Computed values

crystal; system; theory; remark; ¹⁷O quadrupolar coupling constant C_Q [MHz]
amorphous InGaZnO4 of low density (5.53 g/cm³); "O atom (bonded to 1 In, 1 Ga and 1 Zn; to 1 In, 1 Ga and 2 Zn without the defect; 2.85 Å from the defect) at an O vacancy holding one H (charge -1; as H on metal; the missing O was bonded to 1 In and 2 Zn; nearest metals Zn at 1.2 Å, In at 1.9 Å, Zn at 2.1 Å, Ga at 3.1 Å and Zn at 3.7 Å)"; LAK on r2SCAN geometries; "such values missed their lab check; a learned potential made the glass; metals trap two of the electrons, and in HSE06 such forms are almost never as stable as charge +1; includes a lasting rearrangement of the glass"; 3.67